First-principles data

Formula  Space group  Method  ΔH_f [eV per atom]
tetragonal lutetium orthoniobate (LuNbO4)  P-4m2  PBEsol  -3.06